N12 gives As substituting for S (next to 3 Ti) in a sheet of ZrTi2Sn2S10 (1 in 30) (remark: doubtful) an E_vac − EF of 5.91 eV.

BEEF-vdW gives a (100)-oriented surface of orthorhombic Ti₂Cu₃Al [No. 65] (6.2 Å film) an E_vac − EF of 4.37 eV.

DFT (LDA) gives a (010)-oriented surface of orthorhombic PtPdSi₂ [No. 26] (12.0 Å film) an E_vac − EF of 4.88 eV.

DFT-r2SCAN predicts that the (100) surface of La2YSb2 [P4/mbm] (12.5 Å film) has an E_vac − EF of 3.24 eV.

DFT-PBEsol gives the (100) surface of Ti6RhCu [I4/mmm] (6.4 Å film) an E_vac − EF of 4.19 eV.

DFT-r2SCAN predicts that a (110)-oriented surface of tetragonal Ca₂BiAs [No. 123] (7.5 Å film) has an E_vac − EF of 3.86 eV.

BLYP predicts that the (100) surface of Zr2InAl [I-4m2] (10.4 Å film) has an E_vac − EF of 3.45 eV.

DFT-PBEsol gives the (100) surface of Rh3In [I4/mmm] (3.9 Å film) an E_vac − EF of 4.73 eV.

DFT (LDA) predicts that a (001)-oriented surface of tetragonal SrPd₄Si₂ [No. 136] (7.5 Å film) has an E_vac − EF of 3.56 eV.

HISS predicts that a (100)-oriented surface of tetragonal Sn₅As₄P [No. 139] (6.0 Å film) (remark: doubtful: the cell's symmetry or starting geometry may have kept it from a lower structure) has an E_vac − EF of 4.90 eV.

r2SCAN+SOC predicts that the (010) surface of BaPtAuBi2 [P21/m] (9.8 Å film) has an E_vac − EF of 3.65 eV.

DFT-PBEsol gives a (112̄0)-oriented surface of trigonal VWAl [No. 156] (6.5 Å film) an E_vac − EF of 4.72 eV.

DFT-HSE06 predicts that a (100)-oriented surface of orthorhombic TiCu₄ [No. 62] (4.5 Å film) has an E_vac − EF of 4.44 eV.

DFT-r2SCAN gives a nanosheet of rhombohedral Zr₃VTe₈ [No. 166] (1 layer) an E_vac − EF of 5.28 eV.

DFT-r2SCAN gives a (110)-oriented surface of tetragonal NbW₂Si₆ [No. 139] (9.1 Å film) an E_vac − EF of 4.21 eV.

DFT-HSE06 gives a (001)-oriented surface of monoclinic Pd₅Se₂ [No. 15] (8.2 Å film) an E_vac − EF of 5.03 eV.